DFT results

triclinic C10H22MnN4O16P4 (space group P-1), external pressure of 5 GPa / PBEsol+DMFT / calculated bandgap 3.78 eV